When Ga vacancy in Ga5P3Se3 [Pmm2] (site 1a at 0 0 0, in the growth that favours it most) is calculated with r2SCAN with HSE06 band edges (remark: further charges may be stable), the defect formation energy of the +1 charge state for E_F at the valence band edge is 2.78 eV, the defect formation energy of the 0 charge state for E_F at the valence band edge is 3.26 eV, the defect formation energy of the -1 charge state for E_F at the valence band edge is 3.97 eV and the defect formation energy of the -3 charge state for E_F at the valence band edge is 4.23 eV.

When a F dopant on a S site (F_S) in monoclinic RbIn5S8 [C2/m, #12] (Wyckoff 4i, x = 0.33, y = 0, z = 0.02, growth conditions giving the defect its lowest formation energy) is calculated with r2SCAN with HSE06 band edges (remark: further charges may be stable), the defect formation energy of the +1 charge state for E_F at the valence band edge is -1.33 eV and the defect formation energy of the -1 charge state for E_F at the valence band edge is 3.52 eV.

When a Zr-on-Sr antisite (Zr_Sr) in rhombohedral Sr7Zr(BO3)6 [R-3, #148] (under growth conditions most conducive to the defect, on the 3a site at (0, 0, 0)) is calculated with r2SCAN with HSE06 band edges, the defect formation energy of the +2 charge state for E_F at the valence band edge is -6.88 eV and the defect formation energy of the 0 charge state for E_F at the valence band edge is 3.04 eV.

We ran r2SCAN+rVV10 with HSE06 band edges on H in an interstitial position (H_i) in monoclinic CuGaTeSe [Cc, #9] (in the growth limit that most favours this defect) (remark: further charges may be stable) and found that its defect formation energy of the +1 charge state for E_F at the valence band edge is 1.37 eV and its defect formation energy of the -1 charge state for E_F at the valence band edge is 2.69 eV.

When interstitial O in BaGa2Ge2O8 [P21/c] (in the growth that favours it most) is calculated with r2SCAN with HSE06 band edges, the defect formation energy of the +2 charge state for E_F at the valence band edge is 0.78 eV, the defect formation energy of the +1 charge state for E_F at the valence band edge is 1.39 eV, the defect formation energy of the 0 charge state for E_F at the valence band edge is 2.64 eV, the defect formation energy of the -1 charge state for E_F at the valence band edge is 5.58 eV and the defect formation energy of the -2 charge state for E_F at the valence band edge is 9.03 eV.

When interstitial H in Be2Ge2As3P [C2] (in the growth that favours it most) is calculated with r2SCAN with HSE06 band edges, the defect formation energy of the +1 charge state for E_F at the valence band edge is 1.33 eV and the defect formation energy of the -1 charge state for E_F at the valence band edge is 3.19 eV.

When a F dopant on an O site (F_O) in monoclinic Li6Ho(BO3)3 [P21/c, #14] (4e (0.41, 0.55, 0.32), under optimal growth conditions for forming this defect) is calculated with r2SCAN with HSE06 band edges, the defect formation energy of the +1 charge state for E_F at the valence band edge is -2.25 eV, the defect formation energy of the 0 charge state for E_F at the valence band edge is 2.79 eV and the defect formation energy of the -1 charge state for E_F at the valence band edge is 7.56 eV.

We ran r2SCAN with HSE06 band edges on B vacancy in Pr2MoB2O9 [P-1] (site 2i at 0.24 0.75 0.84, in the growth that favours it most) (remark: further charges may be stable) and found that its defect formation energy of the -3 charge state for E_F at the valence band edge is 12.25 eV.